First-principles data

Calculations on gaseous SiH2(NHMe2) (name: (dimethylamine)dihydridosilicon) with ωB97M-V//ωB97X-D3(BJ) yield a Si 3p share of the orbital emptied by vertical ionization of 64 %, a Si 3s share of the orbital emptied by vertical ionization of 23 %, a H 1s share of the orbital emptied by vertical ionization of 10 % and a root-mean-square radius of the orbital emptied by vertical ionization of 1.6 Å.
Calculations on gaseous SiH2(NHtBu) (name: (tert-butylamido)dihydridosilicon) with ωB97M-V//ωB97X-D3(BJ) yield a Si 3p share of the orbital emptied by vertical ionization of 53 %, a N 2p share of the orbital emptied by vertical ionization of 21 %, a Si 3s share of the orbital emptied by vertical ionization of 12 %, a H 1s share of the orbital emptied by vertical ionization of 9 % and a root-mean-square radius of the orbital emptied by vertical ionization of 1.8 Å.
With ωB97M-V//ωB97X-D3(BJ), we obtain for gaseous c-Si6H12 (name: cyclohexasilane) a Si 3p share of the orbital emptied by vertical ionization of 89 %, a H 1s share of the orbital emptied by vertical ionization of 5 %, a share of the orbital emptied by vertical ionization that lies outside the free atoms' occupied shells of 5 % and a root-mean-square radius of the orbital emptied by vertical ionization of 2.4 Å.
With ωB97M-V//ωB97X-D3(BJ), we obtain for gaseous SiH2(NCO) (name: dihydrido(isocyanato)silicon) a Si 3p share of the orbital emptied by vertical ionization of 63 %, a Si 3s share of the orbital emptied by vertical ionization of 12 %, a H 1s share of the orbital emptied by vertical ionization of 7 %, a N 2p share of the orbital emptied by vertical ionization of 7 %, a O 2p share of the orbital emptied by vertical ionization of 5 % and a root-mean-square radius of the orbital emptied by vertical ionization of 1.8 Å.
With ωB97M-V//ωB97X-D3(BJ), we obtain for gaseous SiH2(NEt2) (name: (diethylamido)dihydridosilicon) a Si 3p share of the orbital emptied by vertical ionization of 51 %, a N 2p share of the orbital emptied by vertical ionization of 22 %, a Si 3s share of the orbital emptied by vertical ionization of 11 %, a H 1s share of the orbital emptied by vertical ionization of 10 % and a root-mean-square radius of the orbital emptied by vertical ionization of 1.9 Å.
Calculations on gaseous SiH2(SiMe3) (name: dihydrido(trimethylsilyl)silicon) with ωB97M-V//ωB97X-D3(BJ) yield a Si 3p share of the orbital emptied by vertical ionization of 86 %, a Si 3s share of the orbital emptied by vertical ionization of 5 % and a root-mean-square radius of the orbital emptied by vertical ionization of 1.8 Å.
With ωB97M-V//ωB97X-D3(BJ), we obtain for gaseous SiEt(NMe2) (name: (dimethylamido)(ethyl)silicon) a Si 3p share of the orbital emptied by vertical ionization of 46 %, a Si 3s share of the orbital emptied by vertical ionization of 25 %, a C 2p share of the orbital emptied by vertical ionization of 18 %, a H 1s share of the orbital emptied by vertical ionization of 5 % and a root-mean-square radius of the orbital emptied by vertical ionization of 1.7 Å.
Calculations on gaseous SiPh (name: phenylsilicon) with ωB97M-V//ωB97X-D3(BJ) yield a Si 3p share of the orbital emptied by vertical ionization of 95 % and a root-mean-square radius of the orbital emptied by vertical ionization of 1.7 Å.
Calculations on gaseous Si(OEt)3 (name: triethoxosilicon) with ωB97M-V//ωB97X-D3(BJ) yield a Si 3p share of the orbital emptied by vertical ionization of 31 %, a O 2p share of the orbital emptied by vertical ionization of 29 %, a Si 3s share of the orbital emptied by vertical ionization of 27 %, a share of the orbital emptied by vertical ionization that lies outside the free atoms' occupied shells of 6 % and a root-mean-square radius of the orbital emptied by vertical ionization of 1.7 Å.
With ωB97M-V//ωB97X-D3(BJ), we obtain for gaseous SiCl2(NH2) (name: amidodichlorosilicon) a Si 3p share of the orbital emptied by vertical ionization of 30 %, a Si 3s share of the orbital emptied by vertical ionization of 26 %, a Cl 3p share of the orbital emptied by vertical ionization of 23 %, a N 2p share of the orbital emptied by vertical ionization of 16 %, a share of the orbital emptied by vertical ionization that lies outside the free atoms' occupied shells of 6 % and a root-mean-square radius of the orbital emptied by vertical ionization of 1.8 Å.
Calculations on gaseous Mg(SiH3)2 (name: bis(silyl)magnesium) with ωB97M-V//ωB97X-D3(BJ) yield a Si 3p share of the orbital emptied by vertical ionization of 74 %, a Si 3s share of the orbital emptied by vertical ionization of 10 %, a H 1s share of the orbital emptied by vertical ionization of 7 %, a share of the orbital emptied by vertical ionization that lies outside the free atoms' occupied shells of 8 % and a root-mean-square radius of the orbital emptied by vertical ionization of 2.5 Å.
Calculations on gaseous Si(NiPr2) (name: (diisopropylamido)silicon) with ωB97M-V//ωB97X-D3(BJ) yield a Si 3p share of the orbital emptied by vertical ionization of 93 % and a root-mean-square radius of the orbital emptied by vertical ionization of 1.8 Å.
Calculations on gaseous Si(NC4H8) (name: (pyrrolidino)silicon) with ωB97M-V//ωB97X-D3(BJ) yield a Si 3p share of the orbital emptied by vertical ionization of 95 % and a root-mean-square radius of the orbital emptied by vertical ionization of 1.8 Å.
Calculations on gaseous SiH(OEt)2 (name: diethoxohydridosilicon) with ωB97M-V//ωB97X-D3(BJ) yield a Si 3p share of the orbital emptied by vertical ionization of 44 %, a O 2p share of the orbital emptied by vertical ionization of 22 %, a Si 3s share of the orbital emptied by vertical ionization of 19 %, a H 1s share of the orbital emptied by vertical ionization of 10 %, a share of the orbital emptied by vertical ionization that lies outside the free atoms' occupied shells of 5 % and a root-mean-square radius of the orbital emptied by vertical ionization of 1.7 Å.
Calculations on gaseous Ti(SiH3)(OMe)3 (name: trimethoxo(silyl)titanium) with ωB97M-V//ωB97X-D3(BJ) yield a Si 3p share of the orbital emptied by vertical ionization of 50 %, a Ti 3d share of the orbital emptied by vertical ionization of 26 %, a H 1s share of the orbital emptied by vertical ionization of 9 %, a Ti 4s share of the orbital emptied by vertical ionization of 7 %, a share of the orbital emptied by vertical ionization that lies outside the free atoms' occupied shells of 5 % and a root-mean-square radius of the orbital emptied by vertical ionization of 1.6 Å.
Calculations on gaseous SiH(NHtBu)2 (name: bis(tert-butylamido)hydridosilicon) with ωB97M-V//ωB97X-D3(BJ) yield a Si 3p share of the orbital emptied by vertical ionization of 50 %, a N 2p share of the orbital emptied by vertical ionization of 22 %, a Si 3s share of the orbital emptied by vertical ionization of 13 %, a H 1s share of the orbital emptied by vertical ionization of 6 %, a C 2p share of the orbital emptied by vertical ionization of 4 % and a root-mean-square radius of the orbital emptied by vertical ionization of 1.8 Å.